## AsCaGe16Mg15N31 in P1, no. 1
r2SCANh results
calculated SOC-corrected band gap: 3.12 eV
D_calc: 4.48 g/cm³
energy relative to the most stable decomposition products: 61 meV/atom

## Gd8O32Ta7W in C2, no. 5
HSE06 results
calculated SOC-corrected band gap: 2.06 eV

## Li4Zn27TeO32 in P-4
HSE06 results
calculated SOC-corrected band gap: 1.69 eV

## Cu4Mg3MoO8 in R-3m, no. 166
HSE06 results
calculated SOC-corrected band gap: 1.12 eV
D_calc: 4.91 g/cm³
energy relative to the most stable decomposition products: 82 meV/atom

## Ga15TiSn7IrO40 in P1
r2SCANh results
calculated SOC-corrected band gap: 1.62 eV
energy relative to the most stable decomposition products: 93 meV/atom

## Ba2Ca2Cu2Ga2O6SeS in Pmma
HSE06+D3 results
calculated SOC-corrected band gap: 1.78 eV
D_calc: 5.81 g/cm³
energy relative to the most stable decomposition products: 71 meV/atom

## HgCd15Ge16N32 in P1
r2SCANh results
calculated SOC-corrected band gap: 2.04 eV
D_calc: 6.96 g/cm³
energy relative to the most stable decomposition products: 24 meV/atom

## Cd5HgLi12S12 in P-42m, no. 111
HSE06 results
calculated SOC-corrected band gap: 2.61 eV

## Ba4F4LiNa3Te4 in P-42m, no. 111
HSE06 results
calculated SOC-corrected band gap: 3.29 eV

## BrCs6F35NbTa5 in P1, no. 1
HSE06 results
calculated SOC-corrected band gap: 4.41 eV

## O76Ta14TeW14 in R3, no. 146
HSE06 results
calculated SOC-corrected band gap: 2.11 eV

## AgNa3S4Se4Y4 in C2/m, no. 12
HSE06 results
calculated SOC-corrected band gap: 2.55 eV